## threefold-coordinated Ge with two Si and one Ge neighbours and an unpaired dangling bond, near SiO2 on relaxed Si0.75Ge0.25(001), 1.4 Å into the Si0.75Ge0.25 from interface 1, total charge 0, reaction: Ge• + HF → Ge-F + H
LC-ωPBE results
remark: one path at one site in one model; the released atom ends up bonded, not free; not checked against measurements
energy of the initial state relative to the neutral dangling bond alone and HF in the gas: 0.02 eV
energy of the transition state relative to the neutral dangling bond alone and HF in the gas: 1.97 eV
energy of the final state relative to the neutral dangling bond alone and HF in the gas: 0.61 eV